{"compound": "C30H36N2O2", "space_group": "P-1", "method": "r2SCAN+rVV10", "calculated band gap E_g [eV]": 2.6}
{"compound": "BiSc₂As", "space_group": "P6₃/mmc", "method": "HSE", "calculated band gap E_g [eV]": 0.0}
{"compound": "GaRu₃La₃", "space_group": "Cmcm", "method": "r²SCAN", "calculated band gap E_g [eV]": 0.0}
{"compound": "Han purple (BaCuSi₂O₆)", "space_group": "I4/mmm", "method": "HSE", "calculated band gap E_g [eV]": 4.3}
{"compound": "CuTe₂Br", "space_group": "P2₁/c", "method": "HSE", "calculated band gap E_g [eV]": 1.3, "measured": "optical gap 1.2 eV (single crystal, 298 K, spectral reflectance)"}
{"compound": "SrY2Si3O10", "space_group": "P-1", "method": "HSE", "calculated band gap E_g [eV]": 6.8}
{"compound": "Bi₂DyO₄I", "space_group": "P4/mmm", "method": "HSE", "remark": "4f levels left out", "calculated band gap E_g [eV]": 2.2}
{"compound": "YPt6Zn", "space_group": "P4/mmm", "method": "r²SCAN", "calculated band gap E_g [eV]": 0.0}
{"compound": "PuLa₂LiS₅", "space_group": "Cmc2₁", "method": "HSE", "calculated band gap E_g [eV]": 1.4}
{"compound": "CuSrAs", "space_group": "P6̄m2", "method": "HSE", "calculated band gap E_g [eV]": 0.0}
{"compound": "Sc2BiSb", "space_group": "R-3m", "method": "HSE", "calculated band gap E_g [eV]": 0.0}
{"compound": "NiMg₃₀SrO₃₂", "space_group": "P4/mmm", "method": "HSE", "calculated band gap E_g [eV]": 5.6}